DFT results

crystal, space group, case, method, surface energy [J/m²]
Pb2ZrTiO6, "Amm2, orthorhombic", "(010) surface plane, 4.0 Å film", MACE-MPA-0 (machine-learned potential), 0.84